{"compound": "amorphous In-Zn oxide (In:Zn = 1:1)", "system": "O atom (neighbours In at 2.06 Å (which has 5 O), In at 2.08 Å (5 O), In at 2.36 Å (6 O), In at 2.51 Å (6 O)), defect-free, quenched sample 5", "method": "DFT (r2SCAN)", "remark": "not checked against measurements; a learned potential made the glass", "initial-state O 1s binding-energy shift (relative to its element's mean in the defect-free film) [eV]": -0.08}